Task: estimate the r2SCAN+rVV10 result for AuSb3 (space group Cmmm).
Answer: total DOS at the Fermi energy calculated with SOC 0.45 per eV per atom

Task: estimate the r2SCAN meta-GGA result for Ga3V2Hf4C3 (space group C2/c, #15).
Answer: total DOS at the Fermi energy calculated with SOC 0.38 per eV per atom

Q: What does r2SCAN meta-GGA give for Pd6NiSb2 (space group R-3m, #166)?
A: The total DOS at the Fermi energy calculated with SOC is 0.59 per eV per atom.

Q: What does r2SCAN meta-GGA give for Ga3PtSc2 (space group P3m1, #156)?
A: The total DOS at the Fermi energy calculated with SOC is 0.53 per eV per atom.

Q: What does r2SCAN meta-GGA give for HfGeS (space group I4/mmm, #139)?
A: The total DOS at the Fermi energy calculated with SOC is 0.26 per eV per atom.

Task: estimate the r2SCAN meta-GGA result for ReTmBa2O6 (space group Fm-3m, #225) (remark: 4f levels left out).
Answer: total DOS at the Fermi energy calculated with SOC 0.24 per eV per atom

Q: What does r2SCAN+rVV10 give for ordered Ba0.5Ca0.5Sb2 (space group Pm, #6)?
A: The total DOS at the Fermi energy calculated with SOC is 0.05 per eV per atom.

Task: estimate the r2SCAN meta-GGA result for Al3Ir2La2 (space group C2/m, #12).
Answer: total DOS at the Fermi energy calculated with SOC 0.51 per eV per atom and cohesive energy including spin-orbit coupling 5.32 eV atom⁻¹

Q: What does r2SCAN meta-GGA give for PtRuFeTa (space group Pmmm, #47)?
A: The total DOS at the Fermi energy calculated with SOC is 0.45 per eV per atom and the cohesive energy including spin-orbit coupling is 6.27 eV atom⁻¹.

Task: estimate the r2SCAN meta-GGA result for CuNi4Ta (space group F-43m, #216).
Answer: total DOS at the Fermi energy calculated with SOC 0.62 per eV per atom and cohesive energy including spin-orbit coupling 5.13 eV atom⁻¹

Task: estimate the r2SCAN meta-GGA result for IrRuMnSi (space group F-43m, #216).
Answer: total DOS at the Fermi energy calculated with SOC 0.37 per eV per atom and cohesive energy including spin-orbit coupling 5.67 eV atom⁻¹

Task: estimate the r2SCAN meta-GGA result for Sn2Au3Ca3 (space group Cmcm, #63).
Answer: total DOS at the Fermi energy calculated with SOC 0.55 per eV per atom